Simulation summary

ωB97M(2)//PBE0-D3(BJ) run on gas-phase reaction ReCl2 → ReCl + Cl (remark: a ground state's spin is unsure) finished: bond dissociation enthalpy at 298 K = 455.5 kJ/mol